r2SCAN predicts that the (100) surface of Cu2InFeSe4 in I-42m (8.5 Å film) has a specific surface energy of 0.71 J/m2. LDA predicts that a neutral Si vacancy (next to 2 C) in GeSiC in Cm (36-atom cell) has a N(E) within ~0.4 eV of E_F of 0.185 states/eV per atom. MACE-MPA-0 (machine-learned potential) predicts that KAs2 in C2/m has a bulk modulus of 20 GPa. r2SCAN+D3(BJ) predicts that P substituting for Se in Ti3Se2 in I4/mmm (1 in 10) has a N(E) within ~0.4 eV of E_F of 0.597 states/eV per atom. optB88-vdW gives a (110) film of CaLa (about 10 Å thick ({100} on the underlying cubic axes)) a N(E) within ~0.2 eV of E_F of 1.452 states/eV per atom. LDA predicts that BaCa3Ge2 in Pmc2_1 (remark: doubtful: it includes the strain energy of another functional's geometry) has a heat of formation of -0.64 eV/atom. BEEF-vdW predicts that W3Ir2Ni in Amm2 has a N(E) within ~0.4 eV of E_F of 0.745 states/eV per atom. PBEsol gives the (11-20) face of LaYAsSb in R3m (d_slab = 4.3 Å) an ionization potential of 4.14 eV. r2SCAN+D3(BJ)-ATM gives the (100) face of BaAgGa3 in I4mm (d_slab = 9.0 Å) a specific surface energy of 0.87 J/m2. PET-OMat-S (machine-learned potential) predicts that MnAg8 in I4/mmm has an average volume per atom of 17.6 A^3/atom. r2SCAN+D3(BJ) predicts that an isolated sheet of ZrSnS2Se2 in Cm (2-layer slab) (remark: doubtful) has an ionization potential of 6.40 eV. r2SCAN predicts that the point defect Zr_{Sr} in SrY2Al9 in R-3m (substitution level 1/4) has a N(E) within ~0.4 eV of E_F of 0.440 states/eV per atom.